NbVCr4 (space group F-43m) by MS-PBEl => density of states within about 0.4 eV of the Fermi energy 1.095 states/eV per atom
Mg2Y3Au3Zn (space group Cm) by r2SCAN-L => density of states within about 0.4 eV of the Fermi energy 0.723 states/eV per atom
Ti2Mn4Al3 (space group P-3m1), neutral titanium antisite on the aluminum site (next to 8 Mn and 6 Ti), 36-atom simulation cell by GGA-PBEsol => density of states within about 0.4 eV of the Fermi energy 0.777 states/eV per atom, spin polarisation of the electronic states near the Fermi level -43.36 %, net magnetic moment of the simulation cell (spin only) 11 Bohr magnetons, largest on-site spin moment 1.352 Bohr magnetons
In4Ga3AlSe8 (space group P-42m) by HSE12s => density of states within about 0.4 eV of the Fermi energy 0.099 states/eV per atom
V2Se (space group P4/nmm) by rev-vdW-DF2 => density of states within about 0.4 eV of the Fermi energy 0.812 states/eV per atom
Pd7InSb2As2 (space group C2/m), neutral Pd vacancy (6-fold site), 48-atom cell by HSE => density of states within about 0.4 eV of the Fermi energy 0.263 states/eV per atom
Ir3CuZn4 (space group I4/mmm) by SOGGA => density of states within about 0.4 eV of the Fermi energy 0.440 states/eV per atom
CuO (copper monoxide) (space group P42/mmc), bismuth incorporated on the copper sublattice, 1-in-16 replacement by r2SCAN+SOC => density of states within about 0.4 eV of the Fermi energy 0.552 states/eV per atom
Ba2RhAgN (space group P4/mmm) by BEEF-vdW => density of states within about 0.4 eV of the Fermi energy 0.436 states/eV per atom
Pt2CuAl (space group P4/mmm), gold incorporated on the copper sublattice, 1-in-8 replacement by optB88-vdW => density of states within about 0.4 eV of the Fermi energy 0.213 states/eV per atom
Mo2Co2Ni3Si8 (space group R3m), arsenic incorporated on the silicon sublattice (site 6 of 8), 1-in-24 replacement by optB88-vdW => density of states within about 0.4 eV of the Fermi energy 0.465 states/eV per atom
V2Al3 (space group P4132) by HSE => density of states within about 0.4 eV of the Fermi energy 0.474 states/eV per atom
Y2PTe (space group R-3m), As substituting for P, 14.3% As by r²SCAN => density of states within about 0.4 eV of the Fermi energy 0.351 states/eV per atom
La2Y3ScTe6 (space group P-1), neutral lanthanum antisite on the yttrium site (site 1 of 2), 36-atom simulation cell by LDA => density of states within about 0.4 eV of the Fermi energy 0.654 states/eV per atom
ZrPtGa2 (space group Pnma), neutral gallium monovacancy (next to 3 Ga, 2 Pt and 4 Zr), 32-atom simulation cell by GGA-PBEsol => density of states within about 0.4 eV of the Fermi energy 0.369 states/eV per atom
Ti3VCN3 (space group R3m) by HSE03 => density of states within about 0.4 eV of the Fermi energy 0.347 states/eV per atom
Ni (space group Fm-3m), neutral Ni interstitial, 27-atom cell by GGA-PBEsol => density of states within about 0.4 eV of the Fermi energy 1.514 states/eV per atom, spin polarisation of the electronic states near the Fermi level -56.02 %, net magnetic moment of the simulation cell (spin only) 16.1 Bohr magnetons, largest on-site spin moment 0.651 Bohr magnetons
Sr2Zn3Al4Si (space group P-4m2), neutral H interstitial, 30-atom cell by GGA-PBEsol => density of states within about 0.4 eV of the Fermi energy 0.302 states/eV per atom
Ba5Au2Ga (space group I4/mcm), neutral barium monovacancy (8-fold site), 32-atom simulation cell by r²SCAN => density of states within about 0.4 eV of the Fermi energy 0.957 states/eV per atom
La3ScSn12 (space group P4/mmm), neutral tin monovacancy (site 3 of 5), 32-atom simulation cell by r²SCAN => density of states within about 0.4 eV of the Fermi energy 0.523 states/eV per atom
HfTi3Pt6 (space group Amm2) by optPBE-vdW => density of states within about 0.4 eV of the Fermi energy 0.688 states/eV per atom
PtAuAl4 (space group P4/mmm) by WC => density of states within about 0.4 eV of the Fermi energy 0.360 states/eV per atom
MoIr2Co (space group Amm2) by GGA-PBEsol => density of states within about 0.4 eV of the Fermi energy 0.749 states/eV per atom, spin polarisation of the electronic states near the Fermi level 2.69 %, largest on-site spin moment 0.551 Bohr magnetons
TiTaW2Mo4 (space group R-3m), Nb substituting for Ti, 25% Nb by r²SCAN => density of states within about 0.4 eV of the Fermi energy 0.582 states/eV per atom
CrB-type ZrAl (space group Cmcm), Hf substituting for Zr, 1 in 12 by HSE => density of states within about 0.4 eV of the Fermi energy 0.522 states/eV per atom
CaCo5 (space group P6/mmm), tantalum incorporated on the calcium sublattice, 1-in-6 replacement by BEEF-vdW => density of states within about 0.4 eV of the Fermi energy 1.338 states/eV per atom, spin polarisation of the electronic states near the Fermi level -74.32 %, net magnetic moment of the simulation cell (spin only) 44.83 Bohr magnetons, largest on-site spin moment 1.671 Bohr magnetons
Zr2VCo3 (space group R-3m) by GGA-PBEsol => density of states within about 0.4 eV of the Fermi energy 1.039 states/eV per atom
Cu2Ru10Ir15Co9 (space group P31m), middle dopant pair by r²SCAN => density of states within about 0.4 eV of the Fermi energy 0.960 states/eV per atom, spin polarisation of the electronic states near the Fermi level -0.18 %, net magnetic moment of the simulation cell (spin only) 18.46 Bohr magnetons, largest on-site spin moment 1.961 Bohr magnetons, pair binding energy (negative = bound) 0.015 eV
5H-CaAlSi (space group P-6m2), As substituting for Si (site 3 of 3), 1 in 20 by r²SCAN => density of states within about 0.4 eV of the Fermi energy 0.310 states/eV per atom
Au7AgIn6Sn2 (space group Pmm2) by optB88-vdW => density of states within about 0.4 eV of the Fermi energy 0.333 states/eV per atom
HfSnS2Te2 (space group P-3m1), iodine incorporated on the sulfur sublattice, 1-in-8 replacement by optB88-vdW => density of states within about 0.4 eV of the Fermi energy 0.313 states/eV per atom
Nb4ZnSnC2 (space group P-6m2), copper incorporated on the zinc sublattice, 1-in-4 replacement by HSE => density of states within about 0.4 eV of the Fermi energy 0.373 states/eV per atom